| Formula | Symmetry | System | Method | Remark | Conduction band minimum below the vacuum level [eV] |
|---|---|---|---|---|---|
| Cd4AsSe2I | I-42m | (100) surface, 9.3 Å film | DFT (r2SCAN) | - | 3.78 |
| Na2LiCoH6(110) slab | #225 | film 9.9 angstroms in thickness | SOGGA | - | 2.70 |
| AlPSiS | - | point defect S(P) (q = 0) in a sheet, cell size N_atoms = 48 | DFT (r2SCAN) | doubtful: the cell's symmetry or starting geometry may have kept it from a lower structure | 4.43 |
| La2ZnPtO6(11-20) slab | #148 | film 11.4 angstroms in thickness | hybrid DFT (HSE06) | - | 4.19 |
| SrMg2P2O8(10-11) slab | #147 | film 3.9 angstroms in thickness | r2SCAN+rVV10 | - | 2.14 |
| tetragonal AgTaO3(101) slab | - | film 9.6 angstroms in thickness | DFT (r2SCAN) | - | 4.08 |
| AgInSe2 | - | film, in (11-20) orientation,, thickness ≈ 9 Å, indices referred to the ordered cell | HISS | doubtful: this k-mesh is coarse for a metal | 4.52 |
| GeTe2 | - | film, in (001) orientation,, thickness ~12 Å, Se replacing the outermost Te atoms | DFT (LDA) | - | 5.10 |
| Sr2ZnPAs | - | film, in (100) orientation,, thickness ≈ 14 Å, indices referred to the ordered cell | HSE12+SOC | - | 2.23 |
| ordered Ge0.25Si0.75(001) slab | #59 | 5.5 Å thick hydrogen-passivated film | HSE12 | - | 2.85 |
| BaNb2O6(100) slab | #55 | film 12.1 angstroms in thickness | DFT-PBEsol | - | 3.65 |
| H3CdSI3 | #1 | isolated sheet, 4L | r2SCAN+rVV10 | doubtful | 3.13 |
| ordered Cd0.2Hg0.8S(010) slab | #8 | film 4.2 angstroms in thickness | DFT (r2SCAN) | - | 4.21 |
| W2S3Te | - | sheet | hybrid DFT (HSE06) | doubtful | 4.12 |
| LaZnPS(11-20) slab | #166 | film 4.3 angstroms in thickness | DFT (r2SCAN) | - | 2.76 |
| Be2Zn3Se5(11-20) slab | #160 | film 7.7 angstroms in thickness | sX-LDA | - | 3.49 |
| ordered In0.5Al0.5N(100) slab | #33 | film 8.6 angstroms in thickness | HSE12s | - | 3.74 |
| ScBiO3(100) slab | #62 | film 8.8 angstroms in thickness | DFT (LDA) | - | 3.81 |
| AlGeO3(10-10) slab | #162 | film 8.4 angstroms in thickness | hybrid DFT (HSE06) | - | 2.92 |
| ordered In0.5Ga0.5S | #8 | isolated sheet, 1-layer | rev-vdW-DF2 | doubtful | 3.87 |
| ordered Mg0.5Zn0.5O(100) slab | #51 | film 6.4 angstroms in thickness | HSE12 | - | 2.03 |
| InGa2BAs4 | R3m | (11-20) surface, 5.9 Å film | hybrid DFT (HSE06) | - | 4.26 |
| GaAlSe3 | - | point defect V(Se) (q = 0) (next to 2 Al and 1 Ga) in a sheet, cell size N_atoms = 60 | HISS | doubtful | 3.88 |
| PbF3 | - | film, in (001) orientation,, thickness ~9 Å, Cl replacing the outermost F atoms | DFT (r2SCAN) | - | 5.38 |